DFT results

| Compound | Space group | Functional | Enthalpy of formation [eV atom⁻¹] |
|---|---|---|---|
| CuAgSr2As2 | P-6m2 | DFT (PBEsol) | -0.78 |